DFT results

[DFT-LDA] Mo3 Sn1, (0001)-oriented slab, with a thickness of about 9 Å: DOS within ~0.2 eV of EF = 0.478 states/eV per atom
[WC] Co(111) slab (Fm-3m, no. 225), t_film = 6.1 Å: DOS within ~0.2 eV of EF = 1.280 states/eV per atom, spin polarization around the Fermi energy = -76.96 %, largest on-site spin moment = 1.785 Bohr magnetons
[DFT-LDA] HfTe2 (P63mc), sheet, 3 layers: DOS within ~0.2 eV of EF = 0.300 states/eV per atom
[rev-vdW-DF2] Bi2 Ge1 Se1 Te3 (R3m, no. 160) (remark: doubtful: the k-mesh, or the interpolation on it, may be too coarse): DOS within ~0.2 eV of EF = 0.227 states/eV per atom
[GGA-PBE] rutile VO2 (P4_2/mnm, no. 136) (remark: doubtful): DOS within ~0.2 eV of EF = 0.798 states/eV per atom
[GGA-PBE] Cu2Al3 (P-3m1), (10-11) surface, 8.8 Å film: DOS within ~0.2 eV of EF = 0.387 states/eV per atom
[WC] δ-Al3Ni2 (P-3m1), (0001) surface, 9.8 Å film: DOS within ~0.2 eV of EF = 0.248 states/eV per atom
[GGA-PBE] Ni1 Se1 Te1 (P3m1, no. 156): DOS within ~0.2 eV of EF = 0.474 states/eV per atom, mean carrier speed at the Fermi energy = 5.524 10⁵ m/s
[LDA (VWN)] Si1 Te2 (P-3m1, no. 164): DOS within ~0.2 eV of EF = 0.488 states/eV per atom, mean carrier speed at the Fermi energy = 5.565 10⁵ m/s
[rVV10] NiAs-type VP (P63/mmc), (10-10) surface, 8.0 Å film: DOS within ~0.2 eV of EF = 0.931 states/eV per atom
[GGA-PBE] B2 RuAl (Pm-3m): DOS within ~0.2 eV of EF = 0.814 states/eV per atom, mean carrier speed at the Fermi energy = 5.438 10⁵ m/s
[GGA-PBE] Cu3 Ni2(001) slab (Immm, no. 71), t_film = 6.3 Å: DOS within ~0.2 eV of EF = 1.200 states/eV per atom, largest on-site spin moment = 0.339 Bohr magnetons
[DFT-LDA] ordered Zr0.5Ti0.5N (R-3m, no. 166): DOS within ~0.2 eV of EF = 0.379 states/eV per atom
[DFT-LDA] Ni1 Pt1, (110)-oriented slab, film thickness ~8 Å, {100}-oriented with respect to the parent cubic axes, Al in place of the outermost Pt: DOS within ~0.2 eV of EF = 0.844 states/eV per atom
[GGA-PBE] body-centered cubic W: DOS within ~0.2 eV of EF = 0.451 states/eV per atom, mean carrier speed at the Fermi energy = 8.199 10⁵ m/s
[r²SCAN] C1 Mo2 N1 Ta2(100) slab (I-4m2, no. 119), t_film = 8.7 Å: DOS within ~0.2 eV of EF = 0.700 states/eV per atom
[GGA-PBE] PdNiGe2 (Pmc21), (010) surface, 18.0 Å film: DOS within ~0.2 eV of EF = 0.426 states/eV per atom
[GGA-PBEsol] Al2 Ni1 Pt1(100) slab (P2_1, no. 4), t_film = 4.7 Å: DOS within ~0.2 eV of EF = 0.481 states/eV per atom
[r2SCAN+rVV10] ordered PtGe0.5Si0.5 (Pmma, no. 51): DOS within ~0.2 eV of EF = 0.168 states/eV per atom
[vdW-DF-cx] awaruite (Ni3Fe), (111) facet, t_film = 4.1 Å: DOS within ~0.2 eV of EF = 1.240 states/eV per atom, spin polarization around the Fermi energy = -67.86 %, largest on-site spin moment = 2.885 Bohr magnetons
[GGA-PBEsol] N3 Nb2 Ta1 (Cm, no. 8) (remark: doubtful): DOS within ~0.2 eV of EF = 0.089 states/eV per atom
[r²SCAN] Ge2 Ni6 P1 (P-62m, no. 189): DOS within ~0.2 eV of EF = 0.217 states/eV per atom
[optB88-vdW] Ag1 Ga1 Se1 Te1(010) slab (Cm, no. 8), t_film = 4.0 Å (remark: doubtful: the cells may differ in a second way, such as a distortion that only some of them made, so their differences needn't come from the stated change): DOS within ~0.2 eV of EF = 0.250 states/eV per atom
[GGA-PBE] VRuSi (F-43m): DOS within ~0.2 eV of EF = 1.491 states/eV per atom, mean carrier speed at the Fermi energy = 2.301 10⁵ m/s
[GGA-PBEsol] Ir2 Ru1 Si6(100) slab (I4/mmm, no. 139), t_film = 3.9 Å: DOS within ~0.2 eV of EF = 0.517 states/eV per atom
[GGA-PBEsol] ordered WGe0.5Si1.5, (010)-oriented slab, film thickness ca. 12 Å, Miller indices {110} in the underlying tetragonal lattice, Pd substitution at the outermost Ge positions: DOS within ~0.2 eV of EF = 0.478 states/eV per atom
[GGA-PBEsol] Co1 Mo2 S4(100) slab (C2/m, no. 12), t_film = 5.5 Å: DOS within ~0.2 eV of EF = 0.931 states/eV per atom
[GGA-PBE] Pt8 Ti1(001) slab (I4/mmm, no. 139), t_film = 5.9 Å (remark: doubtful): DOS within ~0.2 eV of EF = 0.974 states/eV per atom
[WC] ordered Ta0.5Nb0.5C(11-20) slab (R-3m, no. 166), t_film = 9.4 Å (remark: doubtful): DOS within ~0.2 eV of EF = 0.375 states/eV per atom
[DFT-LDA] Hf2 Ti7(010) slab (Amm2, no. 38), t_film = 6.8 Å: DOS within ~0.2 eV of EF = 1.955 states/eV per atom
[GGA-PBE] MnP-type NiSi (Pnma), (100) surface, 10.4 Å film: DOS within ~0.2 eV of EF = 0.399 states/eV per atom
[GGA-PBEsol] C1 Nb1, (001)-oriented slab, about 9 Å thick, with chromium in place of the outermost niobium: DOS within ~0.2 eV of EF = 0.602 states/eV per atom, spin polarization around the Fermi energy = 45.00 %, largest on-site spin moment = 1.853 Bohr magnetons